Simulation summary

the reaction Ir(Me-amd)(CO)2* → Ir(CO)2* + Me-amd* on Ir(111) precovered with 5.0 C2H5 per nm² (1.61 nm² cell, Me-amd: N,N'-dimethylacetamidinate) was studied in r2SCAN+rVV10//rev-vdW-DF2 (remark: the same calculation in rev-vdW-DF2 missed its lab check on clean surfaces' barriers; the barrier may be far too high, as the path may not begin at the reactant's lowest pose; the saddle has no imaginary mode on a rigid slab; the saddle is mainly another motion than the bond's breaking), where its intrinsic activation energy of the surface step, from the adsorbed reactant equals 1.36 eV, its ETS relative to the gas-phase reactant equals -0.60 eV and its transition-state energy relative to that on the clean surface, both referenced to the gas phase equals 3.11 eV.